{"formula": "InGa4AlAs6", "sg": "P3m1", "case": "-1% uniaxial strain along [0001]", "xc": "GGA-PBEsol", "strain energy per atom [meV per atom]": 1.031, "uniaxial stress (tension positive) [GPa]": -1.359}
{"formula": "α-quartz SiO2", "sg": "P3221", "case": "+3% uniaxial strain along [0001], other dimensions held", "xc": "rigid-ion Morse (force field)", "strain energy per atom [meV per atom]": 3.495, "uniaxial stress (tension positive) [GPa]": 2.820}
{"formula": "zinc-blende HgSe", "sg": "F-43m", "case": "+2.4% biaxial strain in the (111) plane, other dimensions held", "xc": "r2SCAN meta-GGA", "strain energy per atom [meV per atom]": 11.44, "average in-plane stress (σ_xx + σ_yy)/2 (tensile > 0) [GPa]": 2.460}
{"formula": "InTaAs2Cl2", "sg": "Pm", "case": "+1.6% biaxial strain in the (001) plane, other dimensions held", "xc": "PBE+D3(BJ)", "strain energy per atom [meV per atom]": 2.008, "average in-plane stress (σ_xx + σ_yy)/2 (tensile > 0) [GPa]": 0.834}
{"formula": "MnP-type FeAs", "sg": "Pnma", "case": "+1.2% biaxial strain in the (010) plane", "xc": "MACE-MPA-0 (machine-learned potential)", "strain energy per atom [meV per atom]": 1.827, "average in-plane stress (σ_xx + σ_yy)/2 (tensile > 0) [GPa]": 1.836}
{"formula": "CdCl2 (cadmium chloride)", "case": "two-dimensional structure, +1% uniaxial strain in its plane, at right angles to a shortest lattice vector", "xc": "GGA-PBE", "strain energy per atom [meV per atom]": 0.243, "σ_2D (uniaxial, tensile positive) [N/m]": 0.239}
{"formula": "HfZrO4 (HZO)", "sg": "P-4m2", "case": "-3% biaxial strain in the (100) plane", "xc": "MACE-MPA-0 (machine-learned potential)", "strain energy per atom [meV per atom]": 17.05, "average in-plane stress (σ_xx + σ_yy)/2 (tensile > 0) [GPa]": -8.325}
{"formula": "WMoSeS2Te", "case": "two-dimensional structure, +1.6% uniaxial strain along a shortest lattice vector, other dimensions held", "xc": "PET-OMat-S (machine-learned potential)", "strain energy per atom [meV per atom]": 2.608, "σ_2D (uniaxial, tensile positive) [N/m]": 1.632}
{"formula": "Fe6Co2PtNi3", "sg": "Pm", "case": "+2.4% biaxial strain in the (001) plane, other dimensions held", "xc": "GGA-PBE", "remark": "doubtful", "strain energy per atom [meV per atom]": 16.04}
{"formula": "B4N3P", "sg": "R-3m", "case": "+4.5% shear strain between [1-100] and [11-20]", "xc": "PET-MAD-S 1.6+D3(BJ) (machine-learned potential)", "strain energy per atom [meV per atom]": 14.21, "shear stress σ_s [GPa]": 8.825}
{"formula": "BiSbSeTe2", "sg": "P2_1/m", "case": "+0.8% biaxial strain in the (010) plane", "xc": "SevenNet-0+D3(BJ) (machine-learned potential)", "strain energy per atom [meV per atom]": 0.718, "average in-plane stress (σ_xx + σ_yy)/2 (tensile > 0) [GPa]": 0.452}
{"formula": "PbZrO3 (lead zirconate)", "sg": "P4mm", "case": "+2% biaxial strain in the (001) plane", "xc": "GGA-PBEsol", "remark": "doubtful", "strain energy per atom [meV per atom]": 7.628}
{"formula": "SnGe3", "sg": "P63mc", "case": "+1% biaxial strain in the (0001) plane", "xc": "GGA-PBE", "strain energy per atom [meV per atom]": 1.868, "average in-plane stress (σ_xx + σ_yy)/2 (tensile > 0) [GPa]": 1.147}
{"formula": "Hf2PtNiGe2", "sg": "P-4m2", "case": "+2% biaxial strain in the (001) plane", "xc": "GGA-PBE", "remark": "doubtful", "strain energy per atom [meV per atom]": 9.080}
{"formula": "Ga3AlO6", "sg": "Cm", "case": "+1% uniaxial strain along [001]", "xc": "GGA-PBEsol", "strain energy per atom [meV per atom]": 0.704, "uniaxial stress (tension positive) [GPa]": 2.296}
{"formula": "Sn2Ge3Se3Te2", "sg": "R3m", "case": "+2.4% uniaxial strain along [010]", "xc": "GGA-PBE", "strain energy per atom [meV per atom]": 2.609, "uniaxial stress (tension positive) [GPa]": 1.290}